- CdRh<sub>2</sub>Sc [Fm-3m]: DFT (r2SCAN) density 9.26 g/cm³, energy above competing phases 12 meV/atom, cohesive energy 4.66 eV/atom, states at Fermi level 0.48 per eV per atom
- As<sub>2</sub>Ba<sub>2</sub>O<sub>8</sub>Sr [R-3m]: DFT (r2SCAN) density 5.35 g/cm³, energy above competing phases 9 meV/atom, cohesive energy 5.15 eV/atom
- N<sub>3</sub>OTi<sub>8</sub> [C2/m]: DFT (PBEsol) density 5.07 g/cm³, energy above competing phases 47 meV/atom, states at Fermi level 1.01 per eV per atom
- TiCrC2 [P63/mmc]: DFT (r2SCAN) density 5.65 g/cm³, energy above competing phases 60 meV/atom, cohesive energy 6.28 eV/atom, states at Fermi level 0.08 per eV per atom
- rock-salt SnTe: r2SCAN+rVV10 density 6.41 g/cm³, cohesive energy 3.24 eV/atom; vs measured: density 6.445 g/cm³ (cubic, 298 K), cohesive energy 568 kJ/mol (heats of formation)
- Cu<sub>8</sub>Hg<sub>3</sub>Se<sub>8</sub>Si<sub>4</sub>Te<sub>8</sub>W [P1]: r2SCANh density 6.37 g/cm³, energy above competing phases 142 meV/atom
- NaYbSe2 [R-3m]: r2SCAN+rVV10 density 5.98 g/cm³, energy above competing phases 10 meV/atom, cohesive energy 3.97 eV/atom, states at Fermi level 0.74 per eV per atom
- CSiV<sub>2</sub> [P6<sub>3</sub>/mmc]: DFT (r2SCAN) density 5.27 g/cm³, energy above competing phases 41 meV/atom, cohesive energy 5.99 eV/atom, states at Fermi level 0.48 per eV per atom
- MoPd<sub>3</sub> [R-3m]: DFT (r2SCAN) density 11.51 g/cm³, energy above competing phases 54 meV/atom, cohesive energy 4.51 eV/atom, states at Fermi level 1.17 per eV per atom
- diamond-cubic Ge [Fd-3m]: DFT (LDA) density 5.43 g/cm³, energy above competing phases 0 meV/atom, states at Fermi level 0.01 per eV per atom; vs measured: density 5.323 g/cm³ (diamond cubic, 293 K)
- CNS2F5 [P-1]: r2SCAN+rVV10 density 2.37 g/cm³, energy above competing phases 324 meV/atom, cohesive energy 3.63 eV/atom
- Mg2Ir5SiB2 [P4/mbm]: DFT (r2SCAN) density 13.95 g/cm³, energy above competing phases -87 meV/atom, cohesive energy 6.26 eV/atom, states at Fermi level 0.12 per eV per atom
- dzharkenite (FeSe<sub>2</sub>): DFT (r2SCAN) density 7.39 g/cm³, energy above competing phases 52 meV/atom, cohesive energy 3.51 eV/atom; vs measured: density 7.34 g/cm³ (dzharkenite, pyrite type, from X-ray cell)
- AlNb [Cmmm]: DFT (r2SCAN) density 5.97 g/cm³, energy above competing phases 49 meV/atom, cohesive energy 5.36 eV/atom, states at Fermi level 0.41 per eV per atom
- NH4SnI3 [Pnma]: r2SCAN+rVV10 density 4.20 g/cm³, energy above competing phases 1 meV/atom, cohesive energy 2.95 eV/atom
- NPbZr<sub>2</sub> [P6<sub>3</sub>/mmc]: DFT (r2SCAN) density 9.36 g/cm³, energy above competing phases 44 meV/atom, cohesive energy 5.85 eV/atom, states at Fermi level 0.46 per eV per atom
- ordered Hf<sub>0.125</sub>Zr<sub>0.875</sub> [Immm]: DFT (r2SCAN) density 7.34 g/cm³, energy above competing phases 37 meV/atom, cohesive energy 5.75 eV/atom, states at Fermi level 1.01 per eV per atom
- corundum-type O<sub>3</sub>Rh<sub>2</sub>, non-spin-polarized: DFT (r2SCAN) density 7.97 g/cm³, cohesive energy 4.77 eV/atom; vs measured: O3Rh2 (rhombohedral, R-3c): density 8.2 g/cm³
- Ga<sub>2</sub>GeLi<sub>2</sub>S<sub>6</sub> [Fdd2]: DFT (r2SCAN) density 2.89 g/cm³, energy above competing phases 32 meV/atom, cohesive energy 3.70 eV/atom
- AuHgK<sub>2</sub> [P2<sub>1</sub>/m]: DFT (r2SCAN) density 5.62 g/cm³, energy above competing phases -12 meV/atom, cohesive energy 1.72 eV/atom, states at Fermi level 0.41 per eV per atom
- O<sub>3</sub>Sn<sub>2</sub> [R-3]: DFT (r2SCAN) density 5.34 g/cm³, energy above competing phases 58 meV/atom, cohesive energy 4.59 eV/atom
- GaNiO<sub>3</sub> [P-1]: DFT (r2SCAN) density 6.24 g/cm³, energy above competing phases 71 meV/atom, cohesive energy 4.71 eV/atom
- Pb<sub>3</sub>Se<sub>4</sub>Sn [Pm-3m]: r2SCAN+rVV10 density 7.70 g/cm³, energy above competing phases 15 meV/atom, cohesive energy 3.55 eV/atom, states at Fermi level 0.01 per eV per atom
- Al<sub>4</sub>GdNd<sub>3</sub>O<sub>12</sub> [Pm]: DFT (r2SCAN) density 7.01 g/cm³, energy above competing phases 4 meV/atom
- NbSn [P63/mmc]: DFT (r2SCAN) density 7.61 g/cm³, energy above competing phases 415 meV/atom, cohesive energy 4.60 eV/atom, states at Fermi level 0.72 per eV per atom
- ordered PdIn<sub>0.5</sub>Al<sub>0.5</sub> [Fm-3m]: DFT (r2SCAN) density 9.27 g/cm³, energy above competing phases 82 meV/atom, cohesive energy 4.22 eV/atom, states at Fermi level 0.30 per eV per atom
- ordered Mg<sub>0.4</sub>Cd<sub>0.2</sub>Zn<sub>0.4</sub>Te [C2]: r2SCAN+rVV10 density 4.92 g/cm³, energy above competing phases 12 meV/atom, cohesive energy 2.80 eV/atom
- chalcopyrite CdSnP2 [I-42d]: r2SCAN+rVV10 density 4.83 g/cm³, energy above competing phases -31 meV/atom, cohesive energy 3.13 eV/atom; vs measured: density 4.85 g/cm³ (chalcopyrite, 298 K, X-ray)
- Hg<sub>8</sub>O<sub>16</sub>VZn<sub>7</sub> [C2/m]: r2SCANh density 9.26 g/cm³, energy above competing phases 140 meV/atom
- K<sub>2</sub>Se<sub>2</sub> [P-62m]: r2SCAN+rVV10 density 2.90 g/cm³, cohesive energy 2.92 eV/atom
- Cu2CdSiSe4 [Pmn21]: DFT (r2SCAN) density 5.41 g/cm³, energy above competing phases -3 meV/atom, cohesive energy 3.43 eV/atom
- Pr3Si2S8Cl [C2/c, No. 15]: r2SCAN+rVV10 density 3.92 g/cm³, energy above competing phases -9 meV/atom; vs measured: density 3.972 g/cm³ (monoclinic, calculated from X-ray cell)